Simulation summary

Compound; Space group; System; Functional; Remark; Result
VHfO₄; I-4m2, #119; -; SevenNet-0 (machine-learned potential); without LO-TO splitting; ω_max(Γ) 574 1/cm
Zr₃HfO₈; Pmm2, #25; ε_[010] = +2%, uniaxial; PBEsol; -; volume 11.1 A^3/atom